We ran r2SCAN+rVV10 on CH3BCl5NSi (P21/m) (remark: doubtful) and found that its electron band mass is 2.74 mₑ.
We ran PBEsol on SnZrO3 (Amm2) and found that its mh* (harmonic average over directions) is 0.538 mₑ.
We ran SevenNet-l3i5 (machine-learned potential) on the Ca-La-Cd compound CaLaCd (I4mm) (remark: doubtful: it relaxed to a cell whose proportions differ from the given one's by over 8%) and found that its G_VRH is 12.85 GPa, its Young's modulus (Voigt–Reuss–Hill average) is 33.83 GPa, its C11 is 40.38 GPa, its C12 is 27.97 GPa, its C13 is 25.61 GPa and its C33 is 38.16 GPa.
When TiCoCu (I4mm) (+2.4% biaxial strain in the (001) plane, other dimensions held) is calculated with PBEsol+DMFT, the long-time d-shell moment in the paramagnet (maximum over sites) is 0.432 μB, the max. instantaneous d moment is 1.621 μB and the effective mass enhancement is 1.568.
When sodium gadolinium ruthenium hydride (NaGdRuH6) (F-43m) is calculated with DD-RSH-CAM, the maximum site-projected spin moment is 6.955 μB.
When Pt4S5Te3 (Pm) is calculated with r2SCAN+D3(BJ), the calculated band-gap energy is 0.0 eV.
When KErS2 (P63/mmc) is calculated with PET-OMat-S (machine-learned potential), the G_VRH is 27.66 GPa, the Young's modulus (Voigt–Reuss–Hill average) is 68.41 GPa, the C11 is 89.61 GPa, the C12 is 26.49 GPa, the C13 is 21.36 GPa and the C33 is 74.23 GPa.
When ruthenium arsenide (Ru3As) (Pm-3n) is calculated with HISS, the calculated band-gap energy is 0.0 eV.
When SmIr3B (Pm-3m) (+0.75% biaxial strain in the (001) plane) is calculated with r2SCAN, the cell volume per atom is 15 A^3/atom.
We ran HSE06+D3(BJ) on hafnium tungsten oxide (HfW2O8) (P-3m1) (remark: doubtful: it includes the strain energy of another functional's geometry) and found that its heat of formation is -2.5 eV/atom.
When Nb4Ru4CN3 (I4mm) is calculated with PBEsol, the density of states N(E) averaged over approximately EF ± 0.4 eV is 0.685 states/eV per atom.
When Y3AlO6 (R-3) (at 9 GPa) is calculated with PBEsol, the cell volume per atom is 12 A^3/atom.
We ran optB88-vdW on CTe2 (P4_2/mnm) (1.5 GPa) and found that its cell volume per atom is 32 A^3/atom.
When Rh2CoAs (I4/mmm) is calculated with SevenNet-l3i5 (machine-learned potential), the cell volume per atom is 14 A^3/atom.
We ran r2SCAN+rVV10 on Hf2Ta6SiGe3 (C2) and found that its power reflection coefficient at 589 nm is 49.73 %, its refractive index at a wavelength of 589 nm is 3.682, its imaginary part of the refractive index at 589 nm is 2.717, its refractive index at a wavelength of 193 nm is 2.568 and its imaginary part of the refractive index at 193 nm is 2.079.
We ran HSE06+D3 on COS (R3m) and found that its cell volume per atom is 23 A^3/atom.
We ran GLLB-SC on LiCN (Pnma) (remark: doubtful) and found that its mh* (harmonic average over directions) is 5.529 mₑ.
We ran MACE-MPA-0 (machine-learned potential) on the Y-Cu-Sn compound YCu2Sn2 (P4/nmm) (-1% (001) biaxial strain) and found that its cell volume per atom is 21 A^3/atom.
When CuAg2NbS3Te (Cc) is calculated with PET-MAD-S 1.6 (machine-learned potential), the cell volume per atom is 26 A^3/atom.
We ran HISS+SOC on UCd2O5 (C2/c) (+3% biaxial strain in the (001) plane) (remark: doubtful) and found that its electron band mass is 7.63 mₑ.
When the Ti-Co-Al compound Ti5Co4Al (P4/mmm) (-2% (110) biaxial strain) is calculated with WC (remark: doubtful), the magnetic moment per atom is 0.2 Bohr magnetons per atom.
We ran r2SCAN on rubidium tin telluride (RbSnTe2) (I4/mcm) and found that its a is 8.938 Å, its c is 7.540 Å, its theoretical density is 5.066 g/cm3 and its mean nearest-neighbour (NN) spacing is 3.153 Å.
When Al7P4Sb3 (R3) is calculated with HSE06, the heat of formation is -0.5 eV/atom.
When Ac2SiCl2 (P-3m1) is calculated with SCAN0, the calculated band-gap energy is 1.8 eV.